First-principles data

At the LAK level, HfZr2Ti3Nb3Ga3 in #35 (remark: doubtful: it includes the strain energy of another functional's geometry) shows a heat of formation of -0.24 eV per atom.
At the PET-MAD-S 1.6 (machine-learned potential) level, NaGaS2 in #122 shows a heat of formation of -1.16 eV per atom.
At the r2SCAN level, CaZnO2 in #63 shows a heat of formation of -2.36 eV per atom.
At the PET-OMat-S (machine-learned potential) level, ZnCdHg2SeTe3 in #25 shows a heat of formation of -0.32 eV per atom.
At the PBEsol+D3(BJ) level, K4SnGeSe2Te2 in Pm (remark: doubtful: it includes the strain energy of another functional's geometry) shows a heat of formation of -0.76 eV per atom.
According to N12, Y2Ir2Ag in #71 has a heat of formation of -0.54 eV per atom.
According to PBEsol, BaAlGaPo4 in #23 has a heat of formation of -0.57 eV per atom.
At the PET-MAD-S 1.6 (machine-learned potential) level, Al8NP7 in #115 shows a heat of formation of -0.75 eV per atom.
At the HSE06 level, Y2InN in R-3m (remark: doubtful: it includes the strain energy of another functional's geometry) shows a heat of formation of -1.15 eV per atom.
According to PBEsol, Ga2AlNSb2 in #44 has a heat of formation of -0.14 eV per atom.
At the PET-OMat-S (machine-learned potential) level, SrPt3Al2 in #191 shows a heat of formation of -1.02 eV per atom.
According to MACE-MPA-0 (machine-learned potential), TiAuGa in F-43m has a heat of formation of -0.32 eV per atom.
At the r²SCAN+D3(BJ) level, Sr2PdCu in R3m shows a heat of formation of -0.30 eV per atom.
According to r²SCAN+SOC, In3P2As in #21 has a heat of formation of -0.38 eV per atom.
According to HSE06, Sc3CoNiZn in I4/mmm has a heat of formation of -0.34 eV per atom.
At the r²SCAN+SOC level, Sc2AuGa3 in #156 shows a heat of formation of -0.76 eV per atom.